Sr6Ag3Al2Sn (C2) by DFT (r2SCAN) => mean distance from Al to its 2 nearest neighbours 2.685 Å, mean distance from Sn to its 2 nearest neighbours 2.904 Å
orthorhombic Si2 Ti1 Zr1 (#31) by SevenNet-l3i5 (machine-learned potential) => shear modulus (Hill average) 76.38 GPa, Young's modulus (Hill average) 194.5 GPa, Poisson's ratio (Hill average) 0.273, longitudinal speed of sound in a polycrystal 7.053 km/s, transverse speed of sound in a polycrystal 3.939 km/s, elastic Debye temperature 513.2 K
La2Ni2AsSb (Amm2) by DFT (r2SCAN) => volume 22.2 Å³ per atom
tetragonal Nb2 Re1 Zn1 (#123) by HSEsol (remark: without LO-TO splitting) => top optical phonon 248 cm⁻¹